{"formula": "ZnTe", "sg": "F-43m", "case": "(110) surface plane, 8.6 Å thin film", "xc": "DFT-PBEsol", "surface energy [J/m²]": 0.33, "lab value": "surface energy 0.56 J/m² ((110) face, fracture energy, fracture experiments)"}